With HSE06 on r²SCAN geometries, we obtain for an O atom (neighbours In at 2.09 Å (which has 6 O), In at 2.11 Å (3 O), In at 2.12 Å (5 O); 3.29 Å from the defect) at an O vacancy holding one H (charge 0; as H on metal; the missing O was bonded to 1 In and 2 Zn; nearest metals Zn at 1.6 Å, Zn at 2.0 Å, In at 2.1 Å, Zn at 3.8 Å and In at 4.0 Å) in amorphous InGaZnO4 of low density (5.24 g/cm³) (remark: not checked against measurements; a learned potential made the glass; it may ionize in a larger cell; this form is never the stable one in HSE06) a ¹⁷O isotropic hyperfine coupling constant of -97.0 MHz, a smallest-magnitude principal value of the ¹⁷O hyperfine tensor of -86.0 MHz, an intermediate-magnitude principal value of the ¹⁷O hyperfine tensor of -87.0 MHz and a largest-magnitude ¹⁷O A-tensor principal component of -119 MHz.